DFT results

When Pnma Ca2GeO4(101) on P-421m BaS3(100) is calculated with r2SCAN+rVV10 with HSE06 band edges, the valence offset (film less substrate) is -1.43 eV and the conduction offset (film less substrate) is 1.57 eV. We ran r2SCAN+rVV10 on the R-3m BaTiF<sub>6</sub> (10-10)/P-42<sub>1</sub>m BaSe<sub>3</sub> (001) interface and found that its work of separation is 0.414 J/m², its shortest distance across is 2.73 Å and its interface dipole is -0.918 eV. We ran HSE06+SOC on the Zn<sub>x</sub>Cd<sub>1−x</sub>Se (x = 0.1875)/Hg<sub>0.3125</sub>Cd<sub>0.1875</sub>Mg<sub>0.5</sub>Se heterojunction grown on Zn<sub>0.125</sub>Cd<sub>0.875</sub>Se(001) and found that its electron barrier from the first layer into the second is 0.0600 eV, its hole barrier from the first layer into the second is 0.160 eV, its computed first layer's gap is 1.48 eV and its computed second layer's gap is 1.70 eV. We ran r2SCAN+rVV10 on the Ccce AuSn<sub>4</sub> (010)/P4/mmm Sr<sub>2</sub>Nb<sub>5</sub>O<sub>9</sub> (001) interface and found that its work of separation is 1.02 J/m², its shortest distance across is 3.38 Å and its contact potential is 2.60 eV.